Calculated properties

cubic tin lead fluoride (Sn₃PbF₈) in Pm3̄m, no. 221 by WC (remark: doubtful: it includes the strain energy of another functional's geometry) => ΔH_mix relative to PbF₂ (Fm3̄m) and SnF₂ (Fm3̄m) 0.348 meV atom⁻¹